## LaMgPt2Ga (I-4m2)
DFT (r2SCAN) results
free-carrier plasma energy without interband screening: 4.80 eV
minimum Drude plasma frequency over polarization directions: 4.32 eV
lowest plasmon energy: 12.35 eV
quasi-static Q_LSPR (−ε1/ε2) at 633 nm: 0.57
total solar absorptance of an opaque surface: 36 %
light transmittance τv of a 10 nm layer: 44 %

## Mo3NbTa2 (P4/mmm)
DFT (r2SCAN) results
free-carrier plasma energy without interband screening: 7.77 eV
minimum Drude plasma frequency over polarization directions: 7.27 eV
lowest plasmon energy: 11.20 eV
quasi-static Q_LSPR (−ε1/ε2) at 633 nm: 0.19
total solar absorptance of an opaque surface: 33 %
light transmittance τv of a 10 nm layer: 25 %

## Ag4Pd2Sr (I4/mmm)
DFT (r2SCAN) results
free-carrier plasma energy without interband screening: 4.46 eV
minimum Drude plasma frequency over polarization directions: 3.84 eV
lowest plasmon energy: 8.23 eV
quasi-static Q_LSPR (−ε1/ε2) at 633 nm: 0.70
total solar absorptance of an opaque surface: 37 %
light transmittance τv of a 10 nm layer: 36 %

## IrNb12Pt3 (Pmmm)
DFT (r2SCAN) results
free-carrier plasma energy without interband screening: 2.58 eV
minimum Drude plasma frequency over polarization directions: 2.41 eV
lowest plasmon energy: 13.99 eV
quasi-static Q_LSPR (−ε1/ε2) at 633 nm: 0.16
total solar absorptance of an opaque surface: 32 %
light transmittance τv of a 10 nm layer: 11 %

## Ba2GaGe3In4 (P-4m2)
DFT (r2SCAN) results
free-carrier plasma energy without interband screening: 4.66 eV
minimum Drude plasma frequency over polarization directions: 0.89 eV
lowest plasmon energy: 11.31 eV
total solar absorptance of an opaque surface: 39 %
light transmittance τv of a 10 nm layer: 19 %
hyperbolic bandwidth: 0.48 eV

## Sr2Pt2Zn (Immm)
DFT (r2SCAN) results
free-carrier plasma energy without interband screening: 4.76 eV
minimum Drude plasma frequency over polarization directions: 3.70 eV
lowest plasmon energy: 7.31 eV
quasi-static Q_LSPR (−ε1/ε2) at 633 nm: 0.09
total solar absorptance of an opaque surface: 47 %
light transmittance τv of a 10 nm layer: 40 %

## AuPdTa (Imm2)
DFT (r2SCAN) results
free-carrier plasma energy without interband screening: 5.09 eV
minimum Drude plasma frequency over polarization directions: 3.16 eV
lowest plasmon energy: 11.81 eV
total solar absorptance of an opaque surface: 44 %
light transmittance τv of a 10 nm layer: 22 %
hyperbolic bandwidth: 0.00 eV

## La2PdPt3Ge4 (P-4m2)
DFT (r2SCAN) results
free-carrier plasma energy without interband screening: 4.30 eV
minimum Drude plasma frequency over polarization directions: 2.12 eV
lowest plasmon energy: 13.11 eV
quasi-static Q_LSPR (−ε1/ε2) at 633 nm: 0.25
total solar absorptance of an opaque surface: 43 %
light transmittance τv of a 10 nm layer: 38 %

## LiPd2Sn4Yb (Amm2)
DFT (r2SCAN) results
free-carrier plasma energy without interband screening: 4.31 eV
minimum Drude plasma frequency over polarization directions: 4.10 eV
lowest plasmon energy: 13.33 eV
quasi-static Q_LSPR (−ε1/ε2) at 633 nm: 0.02
total solar absorptance of an opaque surface: 40 %
light transmittance τv of a 10 nm layer: 25 %

## C5Nb5Zr (C2/m)
DFT (r2SCAN) results
free-carrier plasma energy without interband screening: 3.54 eV
minimum Drude plasma frequency over polarization directions: 3.01 eV
lowest plasmon energy: 22.41 eV
total solar absorptance of an opaque surface: 46 %
light transmittance τv of a 10 nm layer: 22 %
hyperbolic bandwidth: 0.00 eV

## BIn2LaRu2 (P4/mmm)
DFT (r2SCAN) results
free-carrier plasma energy without interband screening: 2.62 eV
minimum Drude plasma frequency over polarization directions: 2.44 eV
lowest plasmon energy: 8.68 eV
total solar absorptance of an opaque surface: 51 %
light transmittance τv of a 10 nm layer: 31 %
hyperbolic bandwidth: 0.00 eV

## Cu3La2RhSb4 (P-4m2)
DFT (r2SCAN) results
free-carrier plasma energy without interband screening: 3.92 eV
minimum Drude plasma frequency over polarization directions: 2.63 eV
lowest plasmon energy: 14.20 eV
quasi-static Q_LSPR (−ε1/ε2) at 633 nm: 0.11
total solar absorptance of an opaque surface: 43 %
light transmittance τv of a 10 nm layer: 28 %

## Cu4Pd2Pt (Immm)
DFT (r2SCAN) results
free-carrier plasma energy without interband screening: 5.12 eV
minimum Drude plasma frequency over polarization directions: 4.25 eV
quasi-static Q_LSPR (−ε1/ε2) at 633 nm: 0.43
total solar absorptance of an opaque surface: 34 %
light transmittance τv of a 10 nm layer: 25 %
hyperbolic bandwidth: 0.00 eV

## Al5Mo (P321)
DFT (r2SCAN) results
free-carrier plasma energy without interband screening: 3.08 eV
minimum Drude plasma frequency over polarization directions: 2.42 eV
lowest plasmon energy: 18.11 eV
total solar absorptance of an opaque surface: 45 %
light transmittance τv of a 10 nm layer: 15 %
hyperbolic bandwidth: 0.00 eV

## BaBiCu2Sb (P4/nmm)
r2SCAN+rVV10 results
free-carrier plasma energy without interband screening: 4.49 eV
minimum Drude plasma frequency over polarization directions: 2.24 eV
lowest plasmon energy: 11.95 eV
total solar absorptance of an opaque surface: 49 %
light transmittance τv of a 10 nm layer: 30 %
hyperbolic bandwidth: 0.31 eV

## GeLaNb (P4/nmm)
DFT (r2SCAN) results
free-carrier plasma energy without interband screening: 3.38 eV
minimum Drude plasma frequency over polarization directions: 1.74 eV
lowest plasmon energy: 14.82 eV
total solar absorptance of an opaque surface: 49 %
light transmittance τv of a 10 nm layer: 20 %
hyperbolic bandwidth: 0.00 eV

## Cu3In (Pmmn)
DFT (r2SCAN) results
free-carrier plasma energy without interband screening: 8.25 eV
minimum Drude plasma frequency over polarization directions: 7.78 eV
lowest plasmon energy: 12.10 eV
quasi-static Q_LSPR (−ε1/ε2) at 633 nm: 3.7
total solar absorptance of an opaque surface: 21 %
light transmittance τv of a 10 nm layer: 58 %

## Mg4Pt5Sb4 (R3m)
DFT (r2SCAN) results
free-carrier plasma energy without interband screening: 4.04 eV
minimum Drude plasma frequency over polarization directions: 3.07 eV
lowest plasmon energy: 15.42 eV
quasi-static Q_LSPR (−ε1/ε2) at 633 nm: 0.10
total solar absorptance of an opaque surface: 43 %
light transmittance τv of a 10 nm layer: 41 %

## BaRuAsF (P4/nmm)
DFT (r2SCAN) results
free-carrier plasma energy without interband screening: 2.22 eV
minimum Drude plasma frequency over polarization directions: 0.14 eV
lowest plasmon energy: 11.81 eV
onset of interband transitions: 0.47 eV
total solar absorptance of an opaque surface: 64 %
light transmittance τv of a 10 nm layer: 37 %

## In4IrS (Imma)
DFT (r2SCAN) results
free-carrier plasma energy without interband screening: 3.39 eV
minimum Drude plasma frequency over polarization directions: 3.32 eV
lowest plasmon energy: 13.24 eV
total solar absorptance of an opaque surface: 54 %
light transmittance τv of a 10 nm layer: 28 %
hyperbolic bandwidth: 0.00 eV

## Pt2SnTb (P63/mmc)
DFT (r2SCAN) results
free-carrier plasma energy without interband screening: 4.88 eV
minimum Drude plasma frequency over polarization directions: 3.38 eV
lowest plasmon energy: 13.57 eV
quasi-static Q_LSPR (−ε1/ε2) at 633 nm: 0.27
total solar absorptance of an opaque surface: 43 %
light transmittance τv of a 10 nm layer: 44 %

## As2Cu2SiSnZr2 (P-4m2)
DFT (r2SCAN) results
free-carrier plasma energy without interband screening: 2.80 eV
minimum Drude plasma frequency over polarization directions: 1.84 eV
lowest plasmon energy: 17.47 eV
total solar absorptance of an opaque surface: 48 %
light transmittance τv of a 10 nm layer: 22 %
hyperbolic bandwidth: 0.00 eV

## CGe6Sc10 (P-31m)
DFT (r2SCAN) results
free-carrier plasma energy without interband screening: 1.81 eV
minimum Drude plasma frequency over polarization directions: 1.59 eV
lowest plasmon energy: 15.82 eV
total solar absorptance of an opaque surface: 52 %
light transmittance τv of a 10 nm layer: 27 %
hyperbolic bandwidth: 0.00 eV

## La6P3S2Sb (C2/m)
r2SCAN+rVV10 results
free-carrier plasma energy without interband screening: 3.46 eV
minimum Drude plasma frequency over polarization directions: 3.32 eV
lowest plasmon energy: 1.17 eV
transparency bandwidth above the plasmon resonance: 0.00 eV
total solar absorptance of an opaque surface: 66 %
light transmittance τv of a 10 nm layer: 56 %